Q: What does r2SCAN+rVV10 give for C12H18Br4 [Cc]?
A: The mean Bader charge (C) is 0.00 e, the mean Bader charge (H) is 0.04 e and the mean Bader charge (Br) is -0.18 e.

Q: What does r²SCAN give for tetragonal As2CaCoFe [I-4m2]?
A: The mean Bader charge (Ca) is 1.45 e, the mean Bader charge (Fe) is 0.40 e, the mean Bader charge (Co) is 0.12 e and the mean Bader charge (As) is -0.99 e.

Q: What does r²SCAN give for ScHf2Co2 [P4/mbm]?
A: The mean Bader charge (Sc) is 1.25 e, the mean Bader charge (Hf) is 1.12 e and the mean Bader charge (Co) is -1.74 e.

Task: estimate the r2SCAN+rVV10 result for monoclinic Na2Te3U [C2/m].
Answer: mean Bader charge (Na) 0.85 e, mean Bader charge (U) 1.78 e and mean Bader charge (Te) -1.16 e